Simulation summary

crystal, space group, theory, remark, result, experimental value
RbPbF3, Cmcm, r2SCAN+rVV10, -, V/N 19.7 Å3/atom, -
TaI3Br, Cm, r2SCAN+rVV10, -, heat of formation -0.66 eV/atom, -
TaIrBe, Pnma, r2SCAN meta-GGA, -, magnetic moment per atom 0.00 Bohr magnetons per atom, -
Li5(CN2)N, P3m1, HSE06 hybrid DFT, -, calculated electronic band gap 2.99 eV, -
SrLa3ZnNiO8, P4mm, r2SCAN+U, the magnetic order is undecided, magnetic moment per atom 0.10 Bohr magnetons per atom, -
Mg2RhH6, Fm-3m, r2SCAN meta-GGA, -, heat of formation -0.27 eV/atom, -
LaTaO4, P2/c, DD-r2SCANH with spin-orbit coupling, -, DD-r²SCANH Eg(min. direct) − Eg(fundamental) 0.25 eV, -
O3-NaCrO2, -, HSE06 hybrid DFT, -, magnetic moment per atom 0.00 Bohr magnetons per atom, -
RbSmO2, R-3m, DFT (PBE), 4f levels left out, calculated lowest direct bandgap 3.62 eV, -
Hg3C2H2, I213, HSE06 hybrid DFT, -, calculated lowest direct bandgap 3.90 eV, -
Cr2N, P-31m, r2SCAN meta-GGA, -, "maximum atomic magnetic moment μ_max 2.14 μ_B; saturation magnetisation μ_0M_s 0.00 T; magnitude of the spin polarization at the Fermi level 0.0 %; lowest energy among non-FM spin configurations, referenced to FM -169 meV per magnetic atom", -
MgS, R3m, r2SCAN meta-GGA, -, heat of formation -1.50 eV/atom, "MgS (Fm-3m): formation enthalpy = -84.39 kcal/mol, or -1.83 eV/atom (298 K)"